crystal & system & theory & remark & qB(reacting C, TS) [e] & qB(reacting O, TS) [e] & qB(reacting H, TS) [e] \\
\hline
bare Pt(111) & reaction OMe* → H2C=O* + H* (ligand's decomposition on a metal; following MeOH → OMe* + H), 1.07 nm² cell & r2SCAN+rVV10 & its electronic state is in doubt & 0.82 & -1.07 & -0.03 \\